Calculations on As1 Nb1 Si1 (space group P4/nmm) (-3% (110) biaxial strain) with HSE03 yield a DOS within ~0.2 eV of E_F of 0.178 states/eV per atom, a strain energy of 41.70 meV atom⁻¹ and an average in-plane stress (σ_xx + σ_yy)/2 (tensile > 0) of -14.90 GPa.
With MS-PBEl, we obtain for Mn2CoGa (space group F-43m) (+0.8% biaxial strain in the (111) plane) a DOS within ~0.2 eV of E_F of 0.257 states/eV per atom, a Fermi velocity averaged over the Fermi surface of 6.526 10⁵ m/s, a spin polarization near the Fermi level of 88.22 %, a max. atomic spin moment m_s of 3.586 μB, a strain energy of 1.454 meV atom⁻¹ and an average in-plane stress (σ_xx + σ_yy)/2 (tensile > 0) of 2.657 GPa.
With LDA, we obtain for tungsten aluminum oxide (WAlO₄) (space group Cmmm) (-4.5% strain applied along the [001] axis) a DOS within ~0.2 eV of E_F of 0.199 states/eV per atom.
With SCAN+rVV10, we obtain for S3 Se1 V1 W1 (space group P3m1) a DOS within ~0.2 eV of E_F of 0.207 states/eV per atom, a spin polarization near the Fermi level of -68.06 % and a max. atomic spin moment m_s of 0.975 μB.
With r²SCAN, we obtain for tungsten oxide (WO₂) (space group Fm3̄m) (at 15 GPa) a DOS within ~0.2 eV of E_F of 1.430 states/eV per atom and a Fermi velocity averaged over the Fermi surface of 2.059 10⁵ m/s.
Calculations on C3 Ge1 Si4 (space group P4̄3m) ((001) in-plane biaxial strain of +1.6%, no out-of-plane cell relaxation) with rMS-RPBEl yield a DOS within ~0.2 eV of E_F of 0.130 states/eV per atom, a strain energy of 7.141 meV atom⁻¹ and an average in-plane stress (σ_xx + σ_yy)/2 (tensile > 0) of 5.617 GPa.
With HSE06, we obtain for the Ta-Nb-Au compound TaNb₂Au₆ (space group R3̄m) (at 2 GPa) a DOS within ~0.2 eV of E_F of 0.213 states/eV per atom.
With HSE06, we obtain for titanium indium antimonide (TiInSb) (space group P4/nmm) a DOS within ~0.2 eV of E_F of 0.703 states/eV per atom.
With HSE06, we obtain for the Sc-Ni-Zn compound Sc₂NiZn (space group Amm2) (cell parameters taken from Y₂NiZn) a DOS within ~0.2 eV of E_F of 0.756 states/eV per atom and a Fermi velocity averaged over the Fermi surface of 3.298 10⁵ m/s.
With rev-vdW-DF2, we obtain for the V-Pd compound VPd₂ (space group Immm) (-2.4% strain applied along the [001] axis) a DOS within ~0.2 eV of E_F of 0.846 states/eV per atom, a Fermi velocity averaged over the Fermi surface of 4.035 10⁵ m/s, a strain energy of 5.550 meV atom⁻¹ and a stress along the uniaxial loading direction (positive for tension) of -5.392 GPa.
Calculations on NaCl-type ScSe ((110) in-plane biaxial strain of +1.5%, no out-of-plane cell relaxation) with MS2 yield a DOS within ~0.2 eV of E_F of 0.609 states/eV per atom, a Fermi velocity averaged over the Fermi surface of 6.624 10⁵ m/s, a strain energy of 4.334 meV atom⁻¹ and an average in-plane stress (σ_xx + σ_yy)/2 (tensile > 0) of 2.820 GPa.
With r2SCAN+SOC, we obtain for the Nb-Ir compound NbIr (space group P4/mmm) (-0.8% (110) biaxial strain) a DOS within ~0.2 eV of E_F of 0.769 states/eV per atom and a Fermi velocity averaged over the Fermi surface of 6.205 10⁵ m/s.
Calculations on 1T-NbTe₂ with vdW-DF-C09 yield a DOS within ~0.2 eV of E_F of 0.685 states/eV per atom and a Fermi velocity averaged over the Fermi surface of 4.328 10⁵ m/s.
Calculations on the Ti-Ru-Rh compound TiRuRh₂ (space group P4/mmm) with r²SCAN yield a DOS within ~0.2 eV of E_F of 1.025 states/eV per atom, a Fermi velocity averaged over the Fermi surface of 4.067 10⁵ m/s, a direction-averaged ω_p of 6.602 eV, an intraband plasma energy for polarisation parallel to the basal plane of 6.407 eV, a Drude plasma frequency for light polarized along c of 6.976 eV and a direction-averaged resistivity scaling figure of merit (ρ_0λ) of 5.896 10⁻¹⁶ Ω m².
Calculations on WC-type HfS (space group P-6m2) (+1.2% biaxial strain in the (11-20) plane) with PBEsol yield a DOS within ~0.2 eV of E_F of 0.061 states/eV per atom, a strain energy of 4.354 meV atom⁻¹ and an average in-plane stress (σ_xx + σ_yy)/2 (tensile > 0) of 3.566 GPa.
With r2SCAN+SOC, we obtain for hafnium titanium niobium germanide (HfTiNb₂Ge₂) (space group I4mm) a DOS within ~0.2 eV of E_F of 0.489 states/eV per atom.
Calculations on titanium indium nitride (Ti₂In₂N) (space group R3̄m) with TM yield a DOS within ~0.2 eV of E_F of 0.524 states/eV per atom.
With r²SCAN, we obtain for Al1 As3 In3 N1 (space group Cm) a DOS within ~0.2 eV of E_F of 0.064 states/eV per atom.
With rVV10+SOC, we obtain for S4 Se2 Ti1 V2 (space group P3̄m1) a DOS within ~0.2 eV of E_F of 0.420 states/eV per atom, a max. atomic spin moment m_s of 0.934 μB and a max. abs. orbital moment on a single atom of 0.009 μB.
Calculations on Zr3AlC (space group Pm-3m) (on the lattice of Ti3AlC) with HSE06 yield a DOS within ~0.2 eV of E_F of 0.234 states/eV per atom.
With r²SCAN, we obtain for the Ba-Ca-Au-Ga compound BaCaAuGa (space group R3m) (cell parameters taken from BaCaIrGa) a DOS within ~0.2 eV of E_F of 0.792 states/eV per atom, a direction-averaged ω_p of 2.843 eV, an intraband plasma energy for polarisation parallel to the basal plane of 3.132 eV, a Drude plasma frequency for light polarized along c of 2.152 eV, a direction-averaged resistivity scaling figure of merit (ρ_0λ) of 24.89 10⁻¹⁶ Ω m² and a product of resistivity and electron mean free path in the ab plane of 23.72 10⁻¹⁶ Ω m².
Calculations on L12 Pt3Ge (space group Pm-3m) with LAK yield a DOS within ~0.2 eV of E_F of 0.367 states/eV per atom and a Fermi velocity averaged over the Fermi surface of 3.165 10⁵ m/s.
With LDA, we obtain for La3C2 (space group P-3m1) a DOS within ~0.2 eV of E_F of 0.474 states/eV per atom.
With r2SCAN+SOC, we obtain for niobium zirconium tantalum germanide (NbZrTa₂Ge₂) (space group I4mm) a DOS within ~0.2 eV of E_F of 0.330 states/eV per atom.
With r²SCAN, we obtain for CuAu2InSb2 (space group P-4m2) (on the lattice of AgAu2InSb2) a DOS within ~0.2 eV of E_F of 0.328 states/eV per atom, a direction-averaged ω_p of 4.386 eV, an intraband plasma energy for polarisation parallel to the basal plane of 4.300 eV, a Drude plasma frequency for light polarized along c of 4.553 eV, a direction-averaged resistivity scaling figure of merit (ρ_0λ) of 20.40 10⁻¹⁶ Ω m² and a product of resistivity and electron mean free path in the ab plane of 20.85 10⁻¹⁶ Ω m².
With rVV10, we obtain for magnesium gold gallium germanide (Mg₃AuGa₃Ge₂) (space group P6̄2m) a DOS within ~0.2 eV of E_F of 0.340 states/eV per atom.
Calculations on V2CGa (space group P63/mmc) with SOGGA11 yield a DOS within ~0.2 eV of E_F of 0.639 states/eV per atom.
With r²SCAN, we obtain for C1 Ge1 Si8 (space group R3m) (at 8 GPa) a DOS within ~0.2 eV of E_F of 0.062 states/eV per atom.
With r²SCAN, we obtain for the Ti-Ag-Al compound TiAgAl (space group P6₃/mmc) (cell parameters taken from TiPdAl) a DOS within ~0.2 eV of E_F of 0.760 states/eV per atom.
With HSE12s+SOC, we obtain for the W-Pd-In compound WPd₂In (space group P4/mmm) a DOS within ~0.2 eV of E_F of 0.508 states/eV per atom.
Calculations on titanium niobium carbide (TiNb₃C₄) (space group Pm3̄m) (cell parameters taken from Nb₃CrC₄) with r2SCAN+SOC yield a DOS within ~0.2 eV of E_F of 0.315 states/eV per atom.
Calculations on magnesium yttrium sulfide (MgY₃S) (space group Pm3̄m) with r²SCAN yield a DOS within ~0.2 eV of E_F of 0.640 states/eV per atom.